First-principles data

optB88-vdW//rev-vdW-DF2 predicts that the reaction N(CH3)2* → CH3NCH2* + H* on Pt(111) (remark: not checked against measurements) has a reaction energy (each species adsorbed separately) of -0.36 eV. LDA predicts that wurtzite GaN containing 33.3 at.% lutetium relative to total cations (biaxially strained (-3%) (0001) film, single Ga$_{32}$Lu$_{16}$N$_{48}$ SQS, coherent polarization reversal through the layered hexagonal phase) (remark: not checked against measurements) has a switching barrier of 484.0 meV per formula unit, an energy of the reversed state relative to the start, with the dopants left in place of 2.6 meV per formula unit and a spontaneous polarization (half the charge switched along c) of 129.0 μC/cm². G0W0@ωB97X-D3(BJ)//ωB97X-D3(BJ) predicts that gaseous GaH2(OMe) (name: dihydrido(methoxo)gallium) (remark: not checked against measurements) has a binding energy of occupied level 2 (counted from the highest, with levels of like energy grouped) of 10.8 eV, a binding energy of occupied level 3 (counted from the highest, with levels of like energy grouped) of 11.7 eV, a binding energy of occupied level 4 (counted from the highest, with levels of like energy grouped) of 13.9 eV, a binding energy of occupied level 5 (counted from the highest, with levels of like energy grouped) of 15.2 eV, a binding energy of occupied level 6 (counted from the highest, with levels of like energy grouped) of 16.5 eV and a binding energy of occupied level 7 (counted from the highest, with levels of like energy grouped) of 21.9 eV. r²SCAN gives a Ga atom (bonded to 5 O; 3.33 Å from the defect) at interstitial H (charge -1; as H on metal; nearest metals In at 1.7 Å, In at 3.0 Å, Ga at 3.1 Å, Ga at 3.3 Å and Ga at 3.6 Å) in amorphous In-Ga-Zn oxide (In:Ga:Zn = 2:3:1) (remark: such values missed their lab check; a learned potential made the glass; usually not the lowest form at this charge) a quadrupole coupling C_Q of ⁷¹Ga of -10.2 MHz and a field-gradient asymmetry η of 0.18. r²SCAN on r²SCAN+rVV10 geometries predicts that a Sn atom (in C6H18N3Sn; bonded to 3 N, and to Ge of the surface) of the adsorbed product of the step Ge-H* + Sn(NMe2)4 → Ge-Sn(NMe2)3* + HNMe2 on H-terminated Ge(100)-(2×1) (one H per dimer atom) (coverage = 0.78/nm2) (remark: the product may have lower forms) has a Bader charge of Sn (ground state) of 1.64 e, a Bader charge of Sn (with the core hole, counting its charge) of 1.71 e and an adsorbate's gain of Bader electrons with the core hole (which overstates the charge transfer) of 0.49. r²SCAN with semicore states gives a Ga atom (bonded to 5 O at 1.87 to 2.00 Å) in amorphous In-Ga-Zn-O (In:Ga:Zn = 1:4:1) (quenched structure 6, no defects) (remark: such values missed their lab check; a learned potential made the glass) a quadrupole coupling C_Q of ⁷¹Ga of 10.3 MHz. PBEsol ΔSCF on HSE06 geometries gives an N atom (bonded to 1 H at 1.01 Å and 2 Si at 1.72 to 1.73 Å; bonded to the added H; 0.4 Å into the amorphous Si3N4 from the interface) at interstitial H (charge 0; spin moment 1 μB; 0.3 Å into the Si from the interface) in a stack of Si$_{3}$N$_{4}$/Si(001) interface (remark: atoms' shifts narrowly missed their lab check; one small model of the interface; the mean of any spin-split line; the H stays a proton, with its electrons on the stack's own atoms) a core-level N 1s binding-energy shift (relative to the mean line inside the amorphous Si3N4 without the defect) of -0.21 eV. LAK on r²SCAN geometries predicts that an O atom (bonded to 2 Ga and 1 Zn; 2.90 Å from the defect) at interstitial H (charge -1; as H on metal; nearest metals Ga at 1.5 Å, Zn at 2.2 Å, Ga at 2.7 Å, Ga at 3.2 Å and Zn at 3.7 Å) in amorphous Ga-Zn-O with Ga:Zn = 2:1 (remark: such values missed their lab check; a learned potential made the glass; usually not the lowest form at this charge) has a quadrupole coupling C_Q of ¹⁷O of 4.47 MHz.